monoclinic HfO2 (P21/c), Cd on Hf's site, charge -1, spin 1/2, about C1 symmetry, nucleus: Hf with 7 O at 2.08 to 2.16 Å, 2.08 Å from the atom with the most spin by HSE06 hybrid DFT (remark: this charge is never the stable one; the isotropic part lacks core polarization) => principal ¹⁷⁷Hf hyperfine value (smallest in size) -20.9 MHz, principal ¹⁷⁷Hf hyperfine value (middle in size) -22.5 MHz, principal ¹⁷⁷Hf hyperfine value (largest in size) -22.7 MHz
hafnium silicate (I4₁/amd), titanium–yttrium complex (Ti_Hf–Y_Hf), charge 0, spin 1/2, about C1 symmetry, nucleus: Hf with 8 O at 2.08 to 2.69 Å, 4.74 Å from the atom with the most spin by HSE06 hybrid DFT (remark: the isotropic part lacks core polarization) => principal ¹⁷⁷Hf hyperfine value (smallest in size) -5.47 MHz, principal ¹⁷⁷Hf hyperfine value (middle in size) -7.31 MHz, principal ¹⁷⁷Hf hyperfine value (largest in size) -7.71 MHz